Computed values

CuCo11O16 [P2/m] was studied in HSE, where its calculated energy gap equals 2.08 eV. Within r²SCAN+rVV10, AgBr6PRb2 [#225] is found to have an effective mass of electrons of 0.26 mₑ. Fe3CuAl4 [P4/mmm] was studied in r²SCAN, where its net spin moment equals 0.00 μ_B/atom. In3Ga5O12 [Ia-3d] was studied in HSE, where its calculated energy gap equals 3.39 eV. Within r²SCAN + SOC, F6Fr2InSc [#225] is found to have a spin splitting ΔE_VB of 0.00 meV, a valence-band spin-splitting coefficient α of 0.00 eV Å, a spin-orbit-induced spin splitting in the conduction band of 0.00 meV and a conduction-band spin-splitting coefficient α of 0.00 eV Å. ordered Ga0.5Al0.5N [#156] was studied in GW (G0W0@r²SCAN), where its calculated minimum direct energy gap equals 4.70 eV, its quasiparticle renormalization factor Z at the VBM equals 0.79, its QP weight at the CBM equals 0.83, its calculated energy gap including spin-orbit interaction equals 4.69 eV and its calculated smallest direct gap including spin–orbit coupling (SOC) equals 4.69 eV. Within HSE, Br6Fr2HoNa [#225] (remark: 4f levels left out) is found to have a calculated minimum direct energy gap of 5.58 eV, a calculated energy gap including spin-orbit interaction of 5.42 eV and a calculated smallest direct gap including spin–orbit coupling (SOC) of 5.42 eV. Within r²SCAN, AlRh2Zn [#225] is found to have a density of electronic states at ε_F of 0.26 per eV per atom.